Simulation summary

With r²SCAN, we obtain for ZrHfC2 [P4/mmm] an electronic density of states near the Fermi level (within about 0.2 eV) of 0.120 states/eV per atom, a Hill shear modulus of 182.4 GPa, an E_VRH of 435.9 GPa, a stiffness matrix element C11 of 476.3 GPa, a stiffness matrix element C12 of 126.4 GPa and a stiffness matrix element C13 of 110.0 GPa.
Calculations on TaNbWC3 [I4mm] with PET-OMAD-S (machine-learned potential) yield a stiffness matrix element C44 of 101.9 GPa, a Poisson's ratio from the Hill-averaged bulk and shear moduli of 0.300, a longitudinal wave velocity of the polycrystalline aggregate of 6.289 km/s, a shear sound speed (polycrystalline) of 3.360 km/s and a θD^el of 506.3 K.